two-atom system of uncharged Cu and As in free space, lowest state found, E(AB) − E(A) − E(B) / scalar-relativistic CCSD(T) (remark: not checked against measurements) / interatomic potential at 1.2 Å 36.17 eV / interatomic potential at 1.3 Å 21.91 eV / interatomic potential at 1.4 Å 12.95 eV / interatomic potential at 1.5 Å 7.222 eV / interatomic potential at 1.6 Å 3.552 eV / interatomic potential at 1.8 Å -0.236 eV
CCHO adsorbate on Ir(211) / r2SCAN+rVV10//rev-vdW-DF2 (remark: the same calculation in rev-vdW-DF2 missed its lab check) / formation energy relative to CH4(g), H2O(g) and H2(g) 2.20 eV
W (110), bare, reaction C6H9* + H2 → hexyne + H* at a full inhibitor layer of 3-hexyne (bound by hexyne → C6H9* + ½ H2; 3.4 per nm²), supercell area 1.48 nm², p_gas = 10 Pa / transition-state theory on r2SCAN+rVV10 (remark: this method missed its lab check on layers' densities and losses) / Arrhenius activation energy for desorption of the gaseous product at 250 °C 4.10 eV / log10 of the frequency factor for desorption of the gaseous product in s⁻¹ at 250 °C 20.6 / log10 of the first-order rate constant for desorption of the gaseous product in s⁻¹ at 250 °C -18.9
unsupported 8-cation-layer HfO2 (011) slab cleaved from the monoclinic P21/c phase, with 3 adsorbed H2O per face in a 37 Å² surface unit cell / LDA on r2SCAN+rVV10 geometries (remark: not checked against measurements) / energy with respect to the bulk monoclinic (P21/c) phase and isolated H2O at 0 K -159.1 meV per cation